Relaxed structures from a DFT study of In on Si's site at the C core of the Frank partial of vacancy type in SiC (P63mc)

They can include metastable forms and reference structures, such as a clean host or a free molecule. Learned potentials proposed many of the starting structures, and made any amorphous part.

The defect in the dipole's cell (C360InSi359, charge +1), relaxed in r2SCAN:
720
Lattice="15.9459 -19.0004 0.0069 16.0182 19.0004 0.1043 0 0 12.3107" pbc="T T T"
C 17.716 -11.63 0.032
C 15.94 -9.075 0.034
C 14.206 -6.499 0.039
C 10.749 -3.772 0.036
C 5.385 4.887 0.035
Si 21.262 -10.862 0.055
C 21.253 -8.979 0.059
Si 19.474 -8.423 0.054
Si 24.801 -8.027 0.067
C 19.485 -6.538 0.07
Si 15.99 -5.933 0.06
Si 21.239 -5.855 0.075
C 16.041 -4.063 0.09
C 21.257 -3.991 0.092
Si 12.579 -3.367 0.076
Si 17.803 -3.435 0.1
C 17.879 -1.563 0.138
C 12.711 -1.542 0.146
Si 16.141 -0.937 0.14
Si 21.359 -0.91 0.145
C 8.939 3.11 0.101
C 14.284 3.406 0.138
C 19.485 3.422 0.145
Si 10.724 3.788 0.124
Si 21.242 3.989 0.141
Si 16.025 4.055 0.136
C 10.691 5.638 0.104
Si 7.114 5.782 0.071
C 21.27 5.849 0.104
C 16.004 5.93 0.114
Si 12.458 6.39 0.107
Si 17.766 6.571 0.11
C 7.124 7.681 0.069
C 12.47 8.265 0.091
C 17.767 8.464 0.089
Si 10.662 8.696 0.083
Si 15.991 9.081 0.089
C 10.666 10.574 0.067
Si 11.017 -0.881 0.182
C 11.063 0.884 0.184
C 16.121 0.928 0.169
Si 14.383 1.544 0.169
Si 19.535 1.552 0.208
C 21.271 0.919 0.294
In 8.913 1.036 0.351
Si 7.996 -5.302 1.441
C 8.054 -3.424 1.365
C 25.258 0.463 1.351
C 16.775 -16.746 1.507
C 13.229 -14.04 1.516
Si 15.026 -13.487 1.534
C 9.729 -11.109 1.521
Si 13.286 -10.832 1.543
C 7.948 -8.404 1.498
Si 11.523 -8.173 1.536
C 11.537 -6.296 1.548
C 6.175 -5.691 1.486
C 2.642 -2.893 1.472
Si 4.473 -2.298 1.468
Si 24.229 -1.1 1.541
C 4.445 -0.344 1.527
Si 0.771 0.331 1.467
Si 27.182 0.532 1.492
Si 2.65 2.894 1.521
C 18.612 -14.186 1.551
Si 20.395 -13.485 1.572
C 15.042 -11.571 1.555
C 20.399 -11.564 1.587
Si 18.604 -10.982 1.576
C 18.599 -9.086 1.587
C 13.273 -8.942 1.554
C 23.926 -8.73 1.606
Si 16.832 -8.454 1.579
Si 22.119 -8.29 1.602
C 16.85 -6.566 1.598
C 22.121 -6.425 1.611
Si 13.353 -5.851 1.581
Si 18.615 -5.931 1.611
Si 23.869 -5.701 1.603
C 18.652 -4.059 1.634
C 13.415 -4.002 1.619
C 23.847 -3.882 1.599
Si 15.196 -3.424 1.633
Si 20.402 -3.398 1.638
Si 9.875 -3.119 1.582
Si 25.501 -2.97 1.596
C 29.112 -2.93 1.577
C 30.885 -0.303 1.562
C 6.327 2.373 1.593
C 27.36 2.519 1.576
Si 29.18 3.026 1.595
Si 23.871 3.797 1.579
C 8.009 5.292 1.648
C 23.928 5.642 1.591
C 13.363 5.84 1.65
Si 25.749 5.995 1.608
Si 9.775 6.126 1.642
Si 15.12 6.536 1.649
Si 20.41 6.505 1.641
C 9.796 8.002 1.627
Si 7.98 8.396 1.612
C 15.122 8.424 1.631
C 20.415 8.388 1.621
Si 23.992 8.708 1.609
Si 13.33 8.948 1.627
Si 18.654 9.076 1.624
C 13.322 10.847 1.61
C 18.644 10.977 1.609
Si 11.514 11.307 1.605
Si 22.203 11.397 1.605
Si 16.861 11.635 1.608
C 11.5 13.221 1.594
C 16.849 13.56 1.593
Si 13.221 14.092 1.588
Si 18.646 14.177 1.591
Si 14.971 16.758 1.571
C 15.283 -1.559 1.675
C 20.493 -1.539 1.677
Si 13.557 -0.926 1.686
Si 18.735 -0.934 1.681
C 13.547 0.918 1.713
C 18.691 0.929 1.736
Si 11.796 1.494 1.711
Si 16.954 1.562 1.708
C 11.656 3.315 1.671
Si 8.021 3.413 1.652
C 16.888 3.438 1.678
C 22.086 3.36 1.685
Si 13.397 3.987 1.671
Si 18.635 4.055 1.679
C 18.635 5.931 1.652
C 10.008 -1.295 1.763
Si 22.163 1.515 1.872
C 8.772 -0.415 2.01
Si 6.101 0.455 2.073
C 7.467 -0.837 2.233
Si 7.198 -2.654 2.846
Si 24.475 1.275 2.836
C 14.032 -16.691 3.028
Si 15.86 -16.092 3.047
Si 8.854 -7.88 3.038
C 8.849 -5.986 3.011
Si 5.312 -4.968 3.023
C 5.35 -3.013 2.997
C 1.656 -0.32 3.017
Si 3.456 0.316 3.043
C 15.908 -14.169 3.071
Si 17.703 -13.543 3.091
Si 12.377 -13.303 3.057
C 17.716 -11.627 3.11
C 12.383 -11.392 3.077
Si 15.941 -10.967 3.099
Si 21.256 -10.857 3.137
Si 10.637 -10.585 3.063
C 15.939 -9.074 3.112
C 21.251 -8.976 3.137
C 10.606 -8.697 3.07
Si 14.184 -8.375 3.1
Si 19.472 -8.421 3.132
Si 24.801 -8.028 3.146
C 14.207 -6.499 3.119
C 19.485 -6.537 3.147
C 24.804 -6.159 3.142
Si 15.991 -5.932 3.138
Si 10.681 -5.617 3.09
Si 26.525 -5.261 3.139
C 10.737 -3.76 3.134
Si 22.995 -3.309 3.137
C 26.496 -3.333 3.133
Si 28.158 -2.331 3.111
C 23.158 -1.414 3.111
C 28.055 -0.269 3.055
Si 29.948 0.357 3.097
C 3.557 2.262 3.069
Si 5.354 3.017 3.116
C 24.692 3.092 3.098
Si 26.538 3.321 3.123
C 5.355 4.939 3.121
C 26.597 5.241 3.145
Si 23.069 6.323 3.141
C 23.074 8.196 3.147
C 10.666 10.573 3.146
C 21.304 10.839 3.147
C 15.976 10.983 3.149
Si 14.176 11.555 3.145
Si 19.538 11.581 3.147
C 14.15 13.496 3.13
C 19.53 13.502 3.132
Si 15.929 14.188 3.129
C 15.899 16.117 3.114
Si 17.716 16.751 3.114
Si 21.24 -5.856 3.153
C 16.041 -4.062 3.168
C 21.258 -3.992 3.169
Si 12.57 -3.362 3.16
Si 17.803 -3.435 3.178
C 17.877 -1.562 3.214
C 12.707 -1.531 3.232
Si 16.137 -0.936 3.215
Si 21.361 -0.91 3.222
C 16.115 0.929 3.243
Si 14.376 1.546 3.241
C 8.953 2.864 3.189
C 14.282 3.406 3.212
C 19.486 3.423 3.222
Si 10.723 3.749 3.204
Si 21.243 3.989 3.219
Si 16.024 4.056 3.211
C 10.679 5.608 3.184
Si 7.099 5.801 3.17
C 21.27 5.849 3.182
C 16.004 5.929 3.191
Si 12.454 6.378 3.185
Si 17.766 6.571 3.187
C 7.118 7.693 3.158
C 12.466 8.257 3.169
C 17.766 8.464 3.167
Si 10.661 8.694 3.164
Si 21.319 8.948 3.157
Si 15.99 9.079 3.166
Si 11.005 -0.904 3.278
C 10.992 0.89 3.277
Si 19.537 1.553 3.284
C 21.272 0.919 3.371
Si 9.182 1.01 3.396
Si 6.055 0.459 4.431
C 25.257 0.463 4.43
Si 7.982 -5.262 4.529
C 8.011 -3.356 4.451
C 2.617 -2.902 4.547
Si 4.436 -2.297 4.542
C 16.76 -16.746 4.59
C 18.602 -14.18 4.634
C 13.228 -14.04 4.595
Si 15.025 -13.487 4.612
C 15.042 -11.571 4.633
C 9.728 -11.11 4.599
Si 13.285 -10.831 4.621
C 13.272 -8.941 4.632
C 7.946 -8.402 4.578
Si 11.522 -8.17 4.615
C 11.536 -6.291 4.628
C 6.171 -5.686 4.563
Si 24.229 -1.1 4.619
C 4.335 -0.347 4.58
C 30.867 -0.305 4.649
Si 0.741 0.33 4.56
Si 27.181 0.531 4.571
Si 2.63 2.901 4.607
Si 20.38 -13.47 4.665
C 20.392 -11.555 4.672
Si 18.599 -10.978 4.656
C 18.598 -9.084 4.666
C 23.927 -8.73 4.686
Si 16.831 -8.453 4.657
Si 22.12 -8.29 4.68
C 16.851 -6.566 4.675
C 22.122 -6.425 4.689
Si 18.616 -5.931 4.688
Si 13.353 -5.848 4.658
Si 23.87 -5.701 4.681
C 18.654 -4.059 4.711
C 13.415 -3.998 4.695
C 23.847 -3.882 4.677
Si 15.197 -3.424 4.71
Si 20.403 -3.398 4.715
Si 9.83 -3.044 4.654
Si 25.501 -2.97 4.674
C 29.108 -2.933 4.656
C 6.272 2.42 4.664
C 27.36 2.519 4.654
Si 29.179 3.025 4.675
Si 8.007 3.334 4.724
C 11.663 3.309 4.748
Si 23.871 3.797 4.657
Si 13.401 3.986 4.747
C 8.017 5.237 4.704
C 23.928 5.642 4.669
C 13.364 5.838 4.727
C 18.635 5.931 4.729
Si 25.749 5.995 4.686
Si 9.771 6.109 4.718
Si 15.121 6.536 4.726
Si 20.41 6.505 4.719
C 9.795 7.99 4.703
Si 7.981 8.397 4.692
C 15.121 8.423 4.709
C 20.415 8.388 4.7
Si 23.992 8.709 4.687
Si 13.329 8.945 4.705
Si 18.653 9.075 4.703
C 13.321 10.844 4.687
C 18.642 10.975 4.689
Si 11.513 11.306 4.683
Si 22.204 11.401 4.684
Si 16.858 11.633 4.686
C 11.499 13.22 4.672
C 16.842 13.555 4.671
Si 13.219 14.09 4.666
Si 18.636 14.171 4.668
Si 14.964 16.755 4.652
C 15.285 -1.558 4.752
C 20.495 -1.539 4.753
C 9.942 -1.199 4.829
Si 13.56 -0.926 4.766
Si 18.737 -0.934 4.756
C 13.544 0.918 4.782
C 18.692 0.93 4.81
Si 11.799 1.493 4.811
Si 16.956 1.563 4.781
C 16.889 3.439 4.753
C 22.086 3.359 4.763
Si 18.636 4.056 4.756
Si 22.164 1.515 4.95
C 8.736 -0.084 5.014
C 7.269 -0.55 5.476
Si 7.173 -2.502 5.915
Si 24.474 1.274 5.915
C 14.029 -16.692 6.11
Si 15.856 -16.092 6.131
Si 12.377 -13.303 6.136
Si 10.635 -10.584 6.14
C 10.603 -8.695 6.145
Si 8.853 -7.87 6.114
C 8.846 -5.97 6.085
Si 5.318 -4.951 6.095
C 5.347 -2.994 6.063
C 1.66 -0.318 6.101
C 28.052 -0.27 6.137
Si 3.469 0.321 6.106
C 3.548 2.262 6.144
C 15.904 -14.168 6.152
Si 17.698 -13.541 6.173
C 17.713 -11.626 6.19
C 12.382 -11.391 6.155
Si 15.939 -10.967 6.177
Si 21.259 -10.862 6.216
C 15.939 -9.074 6.19
C 21.254 -8.98 6.216
Si 14.184 -8.375 6.177
Si 19.474 -8.423 6.21
Si 24.802 -8.026 6.223
C 14.21 -6.499 6.193
C 19.486 -6.538 6.225
C 24.805 -6.158 6.22
Si 15.993 -5.932 6.215
Si 21.24 -5.856 6.231
Si 10.676 -5.595 6.156
Si 26.525 -5.26 6.217
C 16.045 -4.063 6.242
C 21.258 -3.992 6.247
C 10.725 -3.727 6.191
Si 12.565 -3.352 6.231
Si 22.995 -3.309 6.215
C 26.495 -3.333 6.212
Si 28.157 -2.331 6.191
C 23.157 -1.414 6.189
Si 29.943 0.357 6.183
Si 5.349 2.996 6.183
C 24.692 3.091 6.176
Si 26.537 3.321 6.201
C 5.353 4.929 6.202
C 26.597 5.241 6.223
Si 7.106 5.771 6.235
Si 23.069 6.323 6.218
C 7.123 7.673 6.227
C 23.073 8.196 6.224
C 12.467 8.255 6.247
C 17.766 8.464 6.246
Si 10.66 8.69 6.24
Si 21.319 8.95 6.235
Si 15.99 9.079 6.244
C 10.666 10.57 6.223
C 21.305 10.842 6.225
C 15.976 10.983 6.228
Si 14.176 11.555 6.223
Si 19.54 11.585 6.224
C 14.149 13.496 6.208
C 19.533 13.509 6.208
Si 15.928 14.188 6.207
C 15.897 16.117 6.194
Si 17.713 16.753 6.194
Si 17.806 -3.435 6.254
C 17.884 -1.563 6.288
C 12.698 -1.522 6.303
Si 10.987 -0.886 6.34
Si 16.147 -0.936 6.288
Si 21.36 -0.91 6.3
C 16.121 0.929 6.314
Si 14.385 1.548 6.313
C 8.971 2.863 6.266
C 14.286 3.407 6.288
C 19.486 3.422 6.3
Si 10.727 3.747 6.283
Si 21.242 3.988 6.297
Si 16.027 4.056 6.288
C 10.682 5.604 6.259
C 21.27 5.849 6.26
C 16.005 5.93 6.268
Si 12.455 6.377 6.263
Si 17.766 6.571 6.265
C 11.028 0.905 6.38
C 21.272 0.919 6.448
Si 19.536 1.553 6.361
Si 9.212 1.017 6.468
Si 6.278 0.285 7.382
C 8.012 -3.323 7.513
C 25.256 0.463 7.509
C 6.174 -5.677 7.637
Si 7.982 -5.239 7.597
C 2.631 -2.896 7.624
Si 4.457 -2.3 7.602
C 4.458 -0.341 7.576
Si 0.761 0.33 7.641
C 16.766 -16.746 7.671
C 18.604 -14.184 7.714
C 13.228 -14.04 7.674
Si 15.024 -13.486 7.692
Si 20.384 -13.479 7.741
C 15.041 -11.57 7.711
C 9.728 -11.109 7.676
Si 18.601 -10.98 7.735
Si 13.285 -10.83 7.698
C 18.599 -9.085 7.744
C 13.272 -8.94 7.708
Si 16.832 -8.453 7.734
C 7.946 -8.4 7.651
Si 11.522 -8.168 7.686
C 11.537 -6.288 7.691
Si 13.355 -5.848 7.729
Si 9.836 -3.039 7.727
C 29.111 -2.931 7.735
Si 24.228 -1.1 7.697
C 30.878 -0.304 7.732
Si 27.18 0.531 7.651
C 6.322 2.321 7.673
C 27.359 2.519 7.733
Si 2.638 2.897 7.682
Si 23.871 3.797 7.735
C 23.927 5.642 7.746
C 11.5 13.22 7.75
C 16.846 13.559 7.748
Si 13.22 14.092 7.744
Si 18.643 14.175 7.744
Si 14.969 16.757 7.733
C 20.393 -11.561 7.751
C 23.928 -8.731 7.76
Si 22.121 -8.29 7.758
C 16.852 -6.566 7.752
C 22.122 -6.425 7.767
Si 18.616 -5.931 7.766
Si 23.87 -5.701 7.759
C 18.654 -4.059 7.789
C 13.42 -3.999 7.761
C 23.847 -3.882 7.756
Si 15.201 -3.424 7.782
Si 20.402 -3.398 7.793
Si 25.5 -2.97 7.753
C 15.3 -1.56 7.82
C 20.495 -1.539 7.832
Si 13.582 -0.924 7.828
Si 18.737 -0.935 7.834
Si 29.178 3.026 7.755
Si 8.026 3.319 7.784
C 11.674 3.317 7.827
C 16.888 3.438 7.831
C 22.085 3.359 7.841
Si 13.409 3.99 7.826
Si 18.635 4.056 7.834
C 8.021 5.228 7.776
C 13.368 5.841 7.805
C 18.635 5.931 7.807
Si 25.748 5.995 7.763
Si 9.774 6.106 7.793
Si 15.123 6.538 7.804
Si 20.41 6.506 7.796
C 9.795 7.989 7.779
Si 7.982 8.395 7.762
C 15.122 8.424 7.787
C 20.415 8.389 7.777
Si 23.991 8.711 7.763
Si 13.33 8.945 7.783
Si 18.654 9.077 7.781
C 13.322 10.845 7.765
C 18.644 10.978 7.766
Si 11.514 11.306 7.76
Si 22.206 11.407 7.759
Si 16.86 11.635 7.763
C 9.971 -1.203 7.909
C 13.576 0.92 7.858
C 18.692 0.929 7.887
Si 11.844 1.503 7.886
Si 16.956 1.562 7.858
Si 22.162 1.515 8.028
C 8.768 -0.115 8.112
C 7.307 -0.576 8.623
Si 7.197 -2.528 9.009
Si 24.473 1.275 8.993
C 5.363 -2.997 9.14
C 14.033 -16.69 9.188
Si 15.862 -16.092 9.209
C 15.907 -14.169 9.231
Si 12.376 -13.302 9.213
C 12.382 -11.391 9.232
Si 10.636 -10.583 9.217
C 10.606 -8.694 9.22
Si 8.854 -7.873 9.186
C 8.85 -5.975 9.151
Si 10.684 -5.612 9.223
Si 5.324 -4.952 9.172
C 10.748 -3.753 9.249
C 1.727 -0.317 9.168
C 28.056 -0.269 9.215
Si 3.57 0.323 9.157
C 3.581 2.252 9.212
Si 5.387 2.939 9.227
Si 17.703 -13.545 9.251
C 17.715 -11.629 9.268
Si 15.94 -10.968 9.255
Si 21.259 -10.86 9.29
C 15.94 -9.074 9.267
C 21.252 -8.978 9.294
Si 14.184 -8.375 9.253
Si 19.474 -8.422 9.288
Si 24.802 -8.028 9.3
C 14.208 -6.498 9.269
C 19.485 -6.537 9.303
C 24.804 -6.159 9.297
Si 15.992 -5.932 9.292
Si 21.24 -5.855 9.308
Si 26.526 -5.26 9.295
C 16.043 -4.062 9.32
C 21.257 -3.991 9.325
Si 12.584 -3.362 9.301
Si 17.805 -3.436 9.332
Si 22.994 -3.309 9.293
C 26.496 -3.332 9.29
Si 28.16 -2.329 9.269
C 23.156 -1.414 9.267
Si 29.952 0.358 9.261
C 8.985 2.863 9.346
C 24.691 3.092 9.254
Si 26.537 3.321 9.279
C 5.374 4.894 9.261
C 26.596 5.242 9.3
C 10.686 5.61 9.336
Si 7.104 5.788 9.292
C 21.27 5.849 9.337
C 16.006 5.93 9.346
Si 23.069 6.323 9.295
Si 12.458 6.38 9.34
Si 17.767 6.572 9.343
C 7.12 7.685 9.293
C 23.073 8.196 9.3
C 12.468 8.258 9.325
C 17.767 8.465 9.323
Si 10.661 8.694 9.315
Si 21.32 8.951 9.311
Si 15.992 9.081 9.322
C 10.666 10.573 9.3
C 21.307 10.844 9.301
C 15.978 10.985 9.306
Si 14.178 11.557 9.301
Si 19.542 11.587 9.301
C 14.154 13.499 9.286
C 19.538 13.511 9.285
Si 15.935 14.192 9.285
C 15.912 16.123 9.272
Si 17.737 16.756 9.272
C 17.882 -1.564 9.368
C 12.752 -1.537 9.365
Si 11.07 -0.895 9.378
Si 16.144 -0.937 9.369
Si 21.36 -0.91 9.378
C 11.085 0.897 9.441
C 16.127 0.928 9.396
Si 14.394 1.546 9.397
Si 19.534 1.552 9.44
C 14.287 3.407 9.369
C 19.485 3.422 9.378
Si 10.741 3.754 9.362
Si 21.242 3.988 9.374
Si 16.027 4.056 9.368
C 21.27 0.918 9.527
Si 9.295 1.026 9.504
Si 6.364 0.313 10.497
C 8.051 -3.374 10.588
C 25.256 0.463 10.586
C 16.782 -16.747 10.744
C 7.947 -8.404 10.726
C 6.179 -5.68 10.715
Si 7.994 -5.27 10.672
C 2.653 -2.889 10.706
Si 4.49 -2.3 10.686
C 4.544 -0.341 10.679
Si 0.796 0.331 10.711
Si 27.18 0.532 10.727
C 18.616 -14.191 10.788
C 13.228 -14.039 10.75
Si 15.025 -13.486 10.768
Si 20.402 -13.501 10.811
C 15.041 -11.571 10.788
C 20.402 -11.574 10.823
C 9.729 -11.109 10.753
Si 18.606 -10.986 10.81
Si 13.286 -10.831 10.775
C 18.601 -9.089 10.821
C 13.273 -8.941 10.786
C 23.926 -8.731 10.838
Si 16.833 -8.455 10.812
Si 22.12 -8.289 10.835
Si 11.523 -8.171 10.764
C 16.851 -6.567 10.83
C 22.121 -6.425 10.845
C 11.538 -6.294 10.77
Si 13.355 -5.851 10.809
Si 18.615 -5.931 10.844
Si 23.869 -5.701 10.837
C 13.419 -4.002 10.843
C 23.847 -3.882 10.833
Si 9.883 -3.114 10.791
Si 25.5 -2.969 10.83
C 29.116 -2.928 10.812
Si 24.228 -1.099 10.775
C 30.898 -0.302 10.803
C 6.356 2.321 10.765
C 27.359 2.52 10.81
Si 2.659 2.889 10.756
Si 29.179 3.027 10.831
Si 8.033 3.39 10.847
Si 23.87 3.797 10.813
C 8.013 5.28 10.828
C 23.927 5.642 10.824
Si 25.748 5.995 10.841
Si 7.98 8.395 10.838
Si 23.991 8.708 10.839
C 13.322 10.848 10.842
C 18.646 10.98 10.844
Si 11.514 11.308 10.837
Si 22.206 11.404 10.837
Si 16.863 11.637 10.841
C 11.501 13.222 10.827
C 16.853 13.563 10.827
Si 13.223 14.094 10.821
Si 18.652 14.18 10.823
Si 14.978 16.76 10.808
C 18.652 -4.059 10.867
Si 15.2 -3.425 10.863
Si 20.401 -3.398 10.871
C 15.295 -1.56 10.907
C 20.494 -1.539 10.91
C 10.081 -1.286 10.916
Si 13.573 -0.925 10.92
Si 18.735 -0.935 10.914
C 8.883 -0.41 10.883
C 13.577 0.918 10.939
Si 16.955 1.561 10.941
C 11.67 3.319 10.911
C 16.888 3.438 10.911
C 22.085 3.359 10.918
Si 13.405 3.99 10.906
Si 18.635 4.055 10.912
C 13.368 5.843 10.883
C 18.635 5.931 10.885
Si 9.775 6.124 10.866
Si 15.123 6.538 10.882
Si 20.41 6.506 10.874
C 9.796 8 10.854
C 15.123 8.425 10.864
C 20.415 8.389 10.854
Si 13.331 8.949 10.86
Si 18.655 9.078 10.858
C 18.692 0.929 10.968
Si 11.837 1.5 10.979
Si 22.162 1.515 11.105
C 7.643 -0.712 11.464
Si 7.271 -2.592 12.104
Si 24.474 1.275 12.07
C 8.855 -5.999 12.23
C 5.399 -2.974 12.228
C 1.741 -0.315 12.246
C 14.036 -16.69 12.261
Si 15.865 -16.092 12.281
C 15.909 -14.169 12.305
Si 17.706 -13.546 12.324
Si 12.377 -13.303 12.29
C 12.383 -11.392 12.31
Si 15.941 -10.968 12.331
Si 10.637 -10.586 12.295
C 10.609 -8.699 12.299
Si 14.184 -8.376 12.332
Si 8.856 -7.886 12.264
Si 10.685 -5.627 12.311
Si 5.335 -4.95 12.254
Si 28.16 -2.329 12.344
C 23.156 -1.414 12.345
C 28.058 -0.268 12.288
Si 3.597 0.324 12.258
Si 29.954 0.358 12.331
C 3.593 2.249 12.296
Si 5.401 2.924 12.325
C 24.691 3.092 12.332
C 15.915 16.125 12.348
Si 17.741 16.758 12.348
C 24.804 -6.159 12.375
Si 26.525 -5.26 12.372
Si 22.994 -3.309 12.371
C 26.497 -3.332 12.366
Si 26.537 3.322 12.356
C 26.597 5.242 12.378
Si 23.069 6.323 12.373
C 23.074 8.196 12.378
Si 21.32 8.949 12.389
C 21.307 10.84 12.378
C 15.977 10.985 12.382
Si 14.178 11.558 12.378
Si 19.545 11.588 12.379
C 14.154 13.5 12.363
C 19.545 13.517 12.365
Si 15.936 14.193 12.362
